Within PET-MAD-S 1.6 (machine-learned potential), BaCaSnAs2 (space group Cmc21, #36) is found to have a G_VRH of 20.52 GPa, an aggregate Young's modulus Y (VRH) of 52.18 GPa, a VRH Poisson's ratio of 0.271, a longitudinal wave speed c_L in a polycrystal of 3.671 km/s, a polycrystalline transverse sound velocity of 2.057 km/s and a Debye characteristic temperature from elastic data of 218.1 K.
Within PET-MAD-S 1.6 (machine-learned potential), Hf3Zr3RuSb2 (space group P-62m, #189) is found to have a G_VRH of 50.32 GPa, an aggregate Young's modulus Y (VRH) of 131.3 GPa, a C11 of 175.5 GPa, a C12 of 87.61 GPa, a C13 of 84.24 GPa and a C33 of 148.2 GPa.
Cd2GeSe4 (space group Aem2) was studied in MACE-MPA-0 (machine-learned potential), where its G_VRH equals 11.55 GPa, its aggregate Young's modulus Y (VRH) equals 29.98 GPa, its largest normal-mode wavenumber at the simulation cell's Brillouin-zone center equals 248.9 cm⁻¹, its ΔE relative to the I-42m configuration equals 61.29 meV/atom, its VRH Poisson's ratio equals 0.298 and its longitudinal wave speed c_L in a polycrystal equals 2.811 km/s.
Rb2SrCdSb2 (space group P-4m2, #115) was studied in PET-OMAD-S (machine-learned potential), where its G_VRH equals 10.08 GPa, its aggregate Young's modulus Y (VRH) equals 25.75 GPa, its C11 equals 35.03 GPa, its C12 equals 12.50 GPa, its C13 equals 12.29 GPa and its C33 equals 29.91 GPa.
RhPd4Zn5 (space group P4/mmm, #123) was studied in MACE-MPA-0 (machine-learned potential), where its G_VRH equals 40.24 GPa, its aggregate Young's modulus Y (VRH) equals 109.9 GPa, its C11 equals 156.2 GPa, its C12 equals 125.8 GPa, its C13 equals 127.7 GPa and its C33 equals 151.1 GPa.
Ti2S (space group P63/mmc, #194) (constrained to the Ti2Se lattice) was studied in PET-MAD-S 1.6 (machine-learned potential), where its G_VRH equals 69.38 GPa, its aggregate Young's modulus Y (VRH) equals 170.1 GPa, its C11 equals 180.8 GPa, its C12 equals 50.32 GPa, its C13 equals 64.34 GPa and its C33 equals 216.1 GPa.
Within DFT-LDA, NaBaP (space group F-43m, #216) is found to have a G_VRH of 12.70 GPa, an aggregate Young's modulus Y (VRH) of 33.84 GPa, a C11 of 61.84 GPa, a C12 of 19.43 GPa and a C44 of 8.90 GPa.
Within MACE-MPA-0 (machine-learned potential), WNbV2C3 (space group R3m) is found to have a G_VRH of 114.9 GPa, an aggregate Young's modulus Y (VRH) of 304.3 GPa, a C11 of 454.7 GPa, a C12 of 182.1 GPa, a C13 of 218.8 GPa and a C33 of 444.9 GPa.